Calculated properties

Compound, Case, Method, Remark, Quadrupole coupling C_Q of ¹¹⁵In [MHz]
a-InGaZnO4 obtained at a quenching rate of 270 K ps⁻¹, "In atom (bonded to 5 O at 2.07 to 2.38 Å), defect-free, quenched sample 7", HSE06 on r²SCAN geometries, "such values missed their lab check, which had only other elements; a learned potential made the glass", 402